Within PBEsol, Ni substituting for W at the Σ7 (321)[-111] symmetric tilt grain boundary in bcc W (one Ni atom per 0.38 nm² of GB area, tension normal to the GB at 0 K, lateral lattice parameters fixed, 60-site bicrystal, minimum width 5.5 Å, GB spacing 13 Å) (remark: not checked against measurements; usually a few % past an instability) is found to have a maximum normal stress in a first-principles tensile test of 33.0 GPa.

polar orthorhombic (Pca21) ZrO2 with Cr on 12.5% of the cation sites and compensating vacancies on 3.12% of the O sites (stress-free, one quasi-random Zr28Cr4O62 cell, lowest unconstrained path found for polarization reversal in 32 formula units) was studied in r2SCAN+rVV10 (remark: the saddle is unconfirmed), where its transition-state volume per cation equals 33.61 Å³ and its calculated bandgap energy (at the transition state) equals 1.7 eV.